DFT results

| Formula | Symmetry | Functional | Calculated band gap [eV] |
|---|---|---|---|
| LiZn(CO3)(OH) | Pmn21 | HSE06 | 5.8 |
| tetragonal H6Na2Pd3Rb4 | I4/mmm | HSE06 | 1.1 |
| rhombohedral LiO3Tc | R3c | PBEsol | 0.0 |
| rhombohedral Br12Cs4Zr3 | R-3m | r2SCAN+rVV10 | 0.2 |
| cubic Br6Cs2GaIn | Fm-3m | HSE06 | 0.8 |
| GeSeS | Pm | HSE06 | 1.3 |
| cubic BeNaP | P213 | r2SCANh | 2.2 |
| orthorhombic trifluorosilane | Pnma | HSE06 | 10.1 |
| rhombohedral BaGe4K2 | R3m | HSE06 | 1.3 |
| tetragonal CrO6U | I-4 | r2SCAN+U | 1.9 |
| orthorhombic CMnNTh | Pnma | HSE06 | 0.1 |
| orthorhombic NaO4SnV | Imma | HSE06 | 2.8 |
| tetragonal B2FeMn2 | P4/mbm | r2SCAN | 0.0 |
| orthorhombic In4Pt2Y5 | Pbam | r2SCAN | 0.0 |
| NbSBr | P21/m | HSE06 | 0.0 |
| triclinic CF6OS2 | P1 | r2SCAN+D3 | 3.4 |